First-principles data

compound & space group & case & functional & remark & density of states N(E) averaged over approximately EF ± 0.2 eV [states/eV per atom] \\
\hline
HfPd2Au(110) slab & P4/mmm, tetragonal & d_slab = 4.8 Å & r2SCAN+SOC & doubtful & 0.462 \\